First-principles data

## dissociation step CO(a) → C(a) + O(a) on Mo(110) with a pre-existing adlayer of 6.2 Br atoms per nm², A = 1.12 nm²
rev-vdW-DF2 results
remark: this method missed its lab check on clean surfaces' barriers; the barrier may be too high, as the path starts above the reactants' lowest state; any barrier to entering the layer is left out
transition-state energy relative to the gas-phase reactant: -0.85 eV